Within DFT-r2SCAN, Ir_{i} in m-hafnium oxide (total magnetic moment 1 μB for q = +2 and 0 μB for q = +1) (remark: such values missed their lab check) is found to have a PL band width W(0 K) for electron capture by the +2 state of 0.49 eV.